DFT results

Compound	System	Method	Remark	Result
amorphous HfO<sub>2</sub> surface with an OH density of 6.7 nm⁻²	reaction Si2H6 → SiH3* + SiH3*, 10 Pa gas pressure, 1.19 nm² cell	transition-state theory on rev-vdW-DF2//r2SCAN+rVV10	this method missed its lab check on sticking probabilities; one patch of a glass that a learned potential made; other bonds change too; with estimated vibrations	decadic logarithm of the rate coefficient in s⁻¹ for reaction out of the adsorbed state at 250 °C 3.3
bare TiN(100)	dicobalt hexacarbonyl tert-butylacetylene adsorbed on a full inhibitor layer of aniline (bound by aniline → C6H6N* + ½ H2; 4.5 per nm²), 1.78 nm² cell	r2SCAN+rVV10	not checked against measurements	molecular ΔE<sub>ads</sub> (negative for binding) -0.63 eV
dried a-SiO<sub>2</sub> substrate with strained Si exposed at the surface and free OH at 1.4 groups/nm²	H2 adsorbed on a full inhibitor layer of aniline (bound by aniline → C6H6N* + H*; 1.4 per nm²), slab cell with a surface area of 1.45 nm²	transition-state theory on ωB97M-V//r2SCAN+rVV10	r2SCAN+rVV10 missed its lab check on layers' densities and losses; one patch of a glass that a learned potential made; the slab has a lower form	log10(k<sub>des</sub>/s⁻¹) for molecular desorption at 450 °C 13.1